When triclinic TaNbMo2O8 (No. 2) is calculated with PET-OMat-S (machine-learned potential) (remark: doubtful: the cell and its end members may not have kept one structure), the energy of mixing from TaMoO4 and NbMoO4 in the P21/c structure is -0.480 meV/atom.